{"formula": "calcite-type InBO3", "sg": "R-3c", "xc": "PBEsol, with HSE06's band energies", "remark": "not converged", "hole momentum relaxation time [fs]": 6, "mobility of holes in the c direction for tetragonal, trigonal or hexagonal symmetry [cm²/(V s)]": 3, "full-matrix-element hole mobility along the axis where it is largest [cm²/(V s)]": 7, "weighted hole mobility μ(m*_DOS/me)^(3/2) [cm²/(V s)]": 83, "hole mobility perpendicular to the c axis in a tetragonal, trigonal or hexagonal crystal [cm²/(V s)]": 7}
{"formula": "hexagonal NbSnSe2", "sg": "P-6m2", "xc": "r2SCAN", "energy width of the hyperbolic regime [eV]": 0.28, "C* value in CIELAB colour space": 5, "CIE 1976 lightness (L*)": 70.2, "a* (redness/greenness)": 5, "b* color value (+ yellow, − blue)": -1, "minimum ħω_p over polarizations [eV]": 1.96}